Calculated properties

HSE06 run on GeO5V2 (Fddd, orthorhombic) finished: average altermagnetic spin splitting (HSE06) = 0.050 eV
HSE06 run on VMoSiO5 (C2/c) finished: average altermagnetic spin splitting (HSE06) = 0.071 eV
HSE06 run on Co4Fe8V3O18(PO4)3 (C2) finished: average altermagnetic spin splitting (HSE06) = 0.293 eV
HSE06 run on MoNi2O5 (I41/amd, tetragonal) finished: average altermagnetic spin splitting (HSE06) = 0.040 eV